With HISS, we obtain for the Ru4RhPt3(110) surface (P4mm, #99) (9.5 Å thick film) (remark: doubtful: it includes the strain energy of another functional's geometry) a surface energy per unit area of 3.01 J m⁻².